Task: estimate the r2SCAN result for a Sc5 Se6(10-1) slab (space group No. 12).
Answer: surface energy σ 0.50 J m-2